At the r2SCAN meta-GGA level, cleavage along a (111) plane doped with Sn at Si sites in elemental silicon in Fd-3m (1.95 Sn atoms/nm² (1 per 4 primitive surface cells), charge-neutral supercell, cleaved between atomic layers 2.36 Å apart, Sn on the relaxed cleavage surface) shows a partial charge on tin from Bader analysis of 0.27 e, a closest Sn-Si contact of 2.579 Å and a Sn height above the topmost host atom of 0.99 Å. At the r2SCAN meta-GGA level, tin diffusion via vacancies in zirconium(III) nitride in Fm-3m (replacing nitrogen, with a nitrogen-site vacancy as its partner) shows a QB(Sn, TS) from Bader charge analysis of -1.50 e, a m_Sn at the TS of 0.0 μ_B, a relaxation volume at the saddle point of 31.7 Å3, a closest Sn-Zr contact in the saddle-point configuration of 2.52 Å and a closest Sn-N contact in the saddle-point configuration of 3.12 Å. According to r2SCAN meta-GGA, Sn on Hf's site next to Sn on Hf's site in monoclinic HfO2 in P21/c (charge 0, atom: Sn with 7 O at 2.04 to 2.41 Å, part of the defect) has a ground-state Bader charge of Sn of 2.56 e. At the r2SCAN meta-GGA level, a defect pair of a native oxygen interstitial and tin incorporated on the silicon sublattice (O(i)–Sn(Si)) in α-quartz silicon(IV) oxide in P3221 (charge -2, atom: Sn with 5 O at 1.95 to 2.04 Å, part of the defect) shows a ground-state Bader charge of Sn of 2.55 e. According to r2SCAN meta-GGA, interstitial O in rutile SnO2 in P42/mnm (charge 0) has a Bader charge of one Sn atom 2.7 Å from the defect center of 2.58 e, a mean Bader charge on 2 O atoms at 2.8 Å from the defect centre of -1.29 e, a mean Bader charge on 4 O atoms at 2.9 Å from the defect centre of -1.28 e, a Bader charge of one Sn atom 3.1 Å from the defect center of 2.58 e, a Bader charge of one O atom 3.2 Å from the defect center of -1.28 e and a Bader charge of one Sn atom 3.4 Å from the defect center of 2.57 e. According to r²SCAN on r²SCAN+rVV10 geometries, a Sn atom (in F3Sn; bonded to 3 F, and to 2 O of the surface) of reacted SnF4 (split into F3HOSn (with OH from the slab, on O) and F (on Al)) on hydroxylated α-Al2O3(0001) slab carrying 15.3 bridging OH groups per square nanometer of surface (surface coverage 0.73 nm⁻²) (remark: other products may be lower) has a Bader charge on Sn in the ground state of 2.61 e. According to r²SCAN+rVV10, one Sn atom on an ideal, vacancy-free GaSe ML membrane (freestanding) (as adsorbed) has a Bader partial charge of tin of 0.12 e, a Hirshfeld magnetic moment of Sn of 1.51 μ_B, a net spin magnetization of 2 μ_B and a shortest Sn–Se distance d_min of 2.73 Å. At the r2SCAN meta-GGA level, Sn at an W site in a-W4N (mean of the per-site values) (remark: a learned potential made the glass) shows a Bader partial charge of tin of -0.06 e, a VB(Sn) of 17.8 Å3, a Sn magnetic moment of 0.0 μ_B and a nearest-neighbour distance from Sn of 2.58 Å. At the r2SCAN meta-GGA level, Sn migration by the vacancy mechanism in CoSi2 in Fm-3m (on Si's site, paired with a vacancy of Si) (remark: a structure wasn't relaxed in its final electronic state) shows a Q_Bader(Sn), lowest-energy state of 0.48 e, a Sn magnetic moment in the lowest-energy configuration of 0.0 μ_B, a relaxation volume in the lowest-energy state of 2.2 Å3, a shortest Sn–Co interatomic distance in the most stable configuration of 2.44 Å and a shortest Sn–Si interatomic distance in the most stable configuration of 2.65 Å. According to r²SCAN on r²SCAN+rVV10 geometries, a Sn atom (bonded to 4 Br) of gaseous tin tetrabromide (SnBr4) (free gas-phase molecule) has a Bader charge on Sn in the ground state of 1.71 e and a Bader charge on Sn in the core-hole state, including the charge of the hole of 1.76 e. At the r²SCAN+rVV10 level, one Sn atom on free-standing graphene with a divacancy (where it lands) shows a Bader partial charge of tin of 0.88 e, a Hirshfeld magnetic moment of Sn of 0.00 μ_B, a net spin magnetization of 0 μ_B and a shortest Sn–C distance d_min of 2.43 Å. At the r2SCAN meta-GGA level, the tin interstitial (Sn(i)) in tantalum heminitride in P-31m shows a partial charge on tin from Bader analysis of -0.84 e, a local magnetic moment on Sn of 0.0 μ_B, an Ω_rel of 26.8 Å3 and a closest Sn-Ta contact of 2.49 Å. At the r2SCAN meta-GGA level, Sn at an Ru site in a-Ru37Ta37N26 (mean of the per-site values) (remark: a learned potential made the glass) shows a Bader partial charge of tin of 0.04 e, a VB(Sn) of 17.8 Å3, a Sn magnetic moment of 0.0 μ_B and a nearest-neighbour distance from Sn of 2.63 Å. According to r2SCAN meta-GGA, an extra Sn atom in amorphous Ti42C17N41 (relaxed from the largest voids, mean over sites) (remark: a learned potential made the glass) has a QB(Sn) at the TS of the lowest-Ea hop of 0.76 e, an atoms-in-molecules (AIM) volume of Sn at the saddle of the easiest diffusion jump of 20.8 Å3, a m_Sn at the transition state (TS) of the lowest-barrier hop of 0.0 μ_B and a nearest-neighbor distance of Sn at the saddle point of the lowest-barrier hop of 2.14 Å. According to r²SCAN+rVV10, one Sn atom on free-standing pristine monolayer 1T-PtS2 (where it lands) has a Bader partial charge of tin of 0.93 e and a shortest Sn–S distance d_min of 2.65 Å. According to r2SCAN meta-GGA, a defect pair of tin incorporated on the indium sublattice and aluminum incorporated on the gallium sublattice (Sn(In)–Al(Ga)) in indium gallium zinc oxide in P2/m (Ga and Zn ordered in rows, charge +1, on the In site with 6 O at 2.17 to 2.23 Å, atom: Sn with 6 O at 2.08 to 2.14 Å, part of the defect) has a ground-state Bader charge of Sn of 2.49 e. According to r²SCAN+rVV10, one Sn atom on free-standing monolayer 1H-MoS2 with O in place of both S atoms of one column (where it lands) has a Bader partial charge of tin of 0.59 e, a Hirshfeld magnetic moment of Sn of 1.05 μ_B, a net spin magnetization of 2 μ_B and a shortest Sn–O distance d_min of 2.16 Å. At the r2SCAN meta-GGA level, Sn migration by the vacancy mechanism in TiSi2 in Fddd (on Si's site, paired with a vacancy of Si, axes a < b < c) shows a Q_Bader(Sn), lowest-energy state of -0.28 e, a Sn magnetic moment in the lowest-energy configuration of 0.0 μ_B, a relaxation volume in the lowest-energy state of 9.1 Å3, a shortest Sn–Ti interatomic distance in the most stable configuration of 2.63 Å and a shortest Sn–Si interatomic distance in the most stable configuration of 2.74 Å. According to r2SCAN meta-GGA, Sn on As's site at the coherent twin boundary on (111) in InAs in F-43m (a rotation twin, charge -1) has a Bader charge of Sn at the site nearest the fault plane of -0.29 e, a shortest interatomic distance from Sn at the site adjacent to the fault plane (closest site) of 2.719 Å, a tin Bader net charge away from the fault (bulk-like site) of -0.28 e and a shortest interatomic distance to Sn at a site far from the fault of 2.718 Å. According to r2SCAN meta-GGA, Sn_C at the (111) CTB in carbon in Fd-3m (in the q = 0 charge state) has a Bader charge of Sn at the site nearest the fault plane of 1.75 e, a shortest interatomic distance from Sn at the site adjacent to the fault plane (closest site) of 1.885 Å, a tin Bader net charge away from the fault (bulk-like site) of 1.77 e, a shortest interatomic distance to Sn at a site far from the fault of 1.882 Å and a ΔV_rel at a site remote from the fault plane of 17.1 Å3. According to r²SCAN+rVV10, h-BN monolayer, free-standing, with a 21.8° tilt grain boundary of 5- and 7-membered rings with like-atom B-B bonds, and one Sn atom (adsorption site on approach from below) has a Bader partial charge of tin of 0.14 e, a Hirshfeld magnetic moment of Sn of 1.49 μ_B, a net spin magnetization of 2 μ_B, a shortest Sn–N distance d_min of 2.55 Å and a shortest Sn–B distance d_min of 2.84 Å. According to r2SCAN meta-GGA, a defect pair of a native oxygen interstitial and tin incorporated on the indium sublattice (O(i)–Sn(In)) in bixbyite diindium trioxide (charge +1, on the In site with 6 O at 2.13 to 2.23 Å, atom: Sn with 6 O at 2.02 to 2.15 Å, part of the defect) has a ground-state Bader charge of Sn of 2.50 e. At the r2SCAN meta-GGA level, Sn on Ga's site next to interstitial F in wurtzite GaN in P63mc (charge 0, atom: Sn with 1 F at 2.04 Å and 4 N at 2.06 to 2.10 Å, part of the defect) shows a ground-state Bader charge of Sn of 2.11 e. At the r2SCAN meta-GGA level, interstitial Sn in organosilicate glass (SiCOH) with a CH3/Si ratio of 2/3 (in the +2 charge state, mean over the most stable site of each cell) (remark: the glass is a bond-switching model) shows a Bader partial charge of tin of 1.54 e and a net spin magnetization of 0 μ_B. According to r2SCAN meta-GGA, Sn migration by the vacancy mechanism in CuAl2 in I4/mcm (on Al's site, paired with a vacancy of Al) has a Q_Bader(Sn), lowest-energy state of -0.22 e, a Sn magnetic moment in the lowest-energy configuration of 0.0 μ_B, a relaxation volume in the lowest-energy state of 4.7 Å3, a shortest Sn–Cu interatomic distance in the most stable configuration of 2.60 Å and a shortest Sn–Al interatomic distance in the most stable configuration of 2.81 Å. According to r2SCAN meta-GGA, Sn migration by the vacancy mechanism in NiSi in Pnma (on Si's site, paired with a vacancy of Si, axes b < a < c) has a Q_Bader(Sn), lowest-energy state of 0.59 e, a Sn magnetic moment in the lowest-energy configuration of 0.0 μ_B, a relaxation volume in the lowest-energy state of 3.8 Å3, a shortest Sn–Ni interatomic distance in the most stable configuration of 2.40 Å and a shortest Sn–Si interatomic distance in the most stable configuration of 2.70 Å. At the r2SCAN meta-GGA level, an extra Sn atom in amorphous AlN (charge +4, mean over cells' lowest sites) (remark: a learned potential made the glass) shows a Bader partial charge of tin of 2.05 e and a net spin magnetization of 0 μ_B. At the r2SCAN meta-GGA level, Sn on As's site in zinc-blende GaAs in F-43m (charge -1, atom: Sn with 4 Ga at 2.53 to 2.54 Å, part of the defect) shows a ground-state Bader charge of Sn of -0.07 e. At the r2SCAN meta-GGA level, tin interstitial in amorphous Ta50C25N25 (initially placed in the largest voids and relaxed, averaged over sites) (remark: a learned potential made the glass) shows a q_Bader(Sn) at the energy minimum of -0.24 e, a VB(Sn), relaxed site of 20.7 Å3, a Sn magmom, relaxed site of 0.0 μ_B and a nearest-neighbor distance of Sn in the relaxed structure of 2.40 Å. According to r2SCAN meta-GGA, a defect pair of tin incorporated on the zinc sublattice and silicon incorporated on the zinc sublattice (Sn(Zn)–Si(Zn)) in wurtzite zinc monoxide in P63mc (charge +2, atom: Sn with 4 O at 2.10 to 2.58 Å, part of the defect) has a ground-state Bader charge of Sn of 1.47 e. According to r²SCAN on r²SCAN+rVV10 geometries, a Sn atom (in C6H20N3Sn, which has no bond to the surface; bonded to 3 N) of reacted Sn(NMe2)4 (split into C6H20N3Sn (with H2 from the slab, with no bond to the surface) and C2H7N (with H from the slab, with no bond to the surface)) on TiN(111), with a full layer of O in the places of the next N, and H on one O in three (coverage 1.08 per nm²) (remark: an idealized termination; other products may be lower) has a Bader charge on Sn in the ground state of 1.26 e. According to r²SCAN on r²SCAN+rVV10 geometries, a Sn atom (in C6H18N3Sn; bonded to 3 N, and to Rh of the surface) of reacted Sn(NMe2)4 (split into C6H18N3Sn (on Rh) and C2H6N (on Rh)) on pristine Rh(111) (surface coverage 1.01 nm⁻²) (remark: other products may be lower) has a Bader charge on Sn in the ground state of 1.51 e, a Bader charge on Sn in the core-hole state, including the charge of the hole of 1.59 e and a Bader electrons gained by the adsorbate upon core-hole creation (overestimates the charge transfer) of 0.89.